Calculations on V_O in low-density a-InGaZnO4 (4.75 g/cm³) (N = 168 atoms, sample 7) with DD-PBE0 + transition-state theory with r2SCAN prefactors (remark: a learned potential made the glass; not checked against measurements) yield a log10 of the defect's diffusivity in cm²/s (at 100 °C, Fermi level at the conduction band minimum, with trapping at charge 0) of -48.1, a log10 of the defect's diffusivity in cm²/s (at 200 °C, Fermi level at the conduction band minimum, with trapping at charge 0) of -38.5, a log10 of the defect's diffusivity in cm²/s (at 300 °C, Fermi level at the conduction band minimum, with trapping at charge 0) of -32.3 and a log10 of the defect's diffusivity in cm²/s (at 400 °C, Fermi level at the conduction band minimum, with trapping at charge 0) of -27.9.